Calculated properties

## LaLuSe3 (Cmcm)
DFT-HSE06 results
computed band gap: 1.18 eV

## MnCr2Se4 (Fd-3m)
DFT-r2SCAN results
computed band gap: 0.60 eV

## Pt3PbBiS2 (R-3m)
DFT-r2SCAN results
computed band gap: 0.00 eV

## LuAlWO6 (P312)
DD-r²SCANH with spin-orbit coupling results
computed band gap: 5.45 eV

## TaMoN2 (P6_3/mmc)
DFT-r2SCAN results
computed band gap: 0.00 eV

## anti-K2NiF4-type Sr4Sb2O
DFT-HSE06 results
computed band gap: 1.54 eV

## NaCo2O4H (P-3m1)
DFT-HSE06 results
computed band gap: 4.05 eV

## perovskite MnVO3
DFT-r2SCAN results
computed band gap: 0.89 eV